Calculated properties

[r²SCAN+D4] monoclinic ScSbS3 (P2_1/m): modulus of elasticity in shear = 19 GPa, tensile modulus = 47 GPa
[DFT-r2SCAN] monoclinic AgZnGaS3 (silver zinc gallium sulfide) (Cm): modulus of elasticity in shear = 26 GPa, tensile modulus = 70 GPa
[DFT-r2SCAN] cubic RhPS (P2_13): modulus of elasticity in shear = 116 GPa, tensile modulus = 284 GPa
[DFT-r2SCAN] orthorhombic BiCuTe2 (bismuth copper telluride) (Pnma): modulus of elasticity in shear = 18 GPa, tensile modulus = 46 GPa
[r²SCAN+D4] monoclinic Sb2AsSe2 (C2/m): modulus of elasticity in shear = 18 GPa, tensile modulus = 46 GPa
[DFT-r2SCAN] monoclinic BiZrO4 (bismuth zirconium oxide) (P2/c): modulus of elasticity in shear = 54 GPa, tensile modulus = 144 GPa
[DFT-r2SCAN] orthorhombic Al4As2O9 (Pbam): modulus of elasticity in shear = 81 GPa, tensile modulus = 199 GPa
[r²SCAN+rVV10] Y5PS4 (I4/m): modulus of elasticity in shear = 56 GPa, tensile modulus = 141 GPa
[DFT-r2SCAN] tetragonal TiTaN (titanium tantalum nitride) (P4/nmm): modulus of elasticity in shear = 100 GPa, tensile modulus = 265 GPa
[DFT-r2SCAN] tetragonal Hf2Ti3Si4 (hafnium titanium silicide) (P4_12_12): modulus of elasticity in shear = 110 GPa, tensile modulus = 268 GPa
[DFT-r2SCAN] triclinic Hf3SnO8 (hafnium tin oxide) (P1): modulus of elasticity in shear = 91 GPa, tensile modulus = 239 GPa
[DFT-r2SCAN] orthorhombic Zr2S (zirconium sulfide) (Pnnm): modulus of elasticity in shear = 70 GPa, tensile modulus = 179 GPa